compound; symmetry; case; theory; mean density of states in a window of roughly ±0.4 eV centred on EF [states/eV per atom]
Ga₂Al₃N₄P; R3m; neutral V_{Al} defect (site 2 of 3), 30-atom simulation cell; r²SCAN; 0.065
Ta₃Mo; P4/nmm; neutral V_{Mo} defect, 32-atom simulation cell; r²SCAN; 1.010